Task: estimate the r2SCAN+rVV10 result for Au2TeS2 (space group P2/c).
Answer: ρ_calc 7.94 g/cm3 and cohesive energy (E_coh) 3.25 eV atom⁻¹